crystal & case & functional & remark & O 1s core-level shift from the substrate line (final-state part only) [eV] \\
\hline
hydroxylated wurtzite ZnO(0001) with a bridging OH density of 5.6 × 10¹⁴ cm⁻² & surface O atom (bonded to H and Zn, and to Si of the adsorbate; donating an H bond to O; 0.6 Å above the adsorbate-free surface's top heavy atom) beside intact adsorbed trisilylamine, adsorbed at an areal density of 0.92/nm² & r2SCAN ΔSCF on r2SCAN+rVV10 geometries & its lab check passed, but had no case like this; the slab has an unscreened polarization field; at best metastable, as a reacted form is lower; a bond of the surface opens & 1.12 \\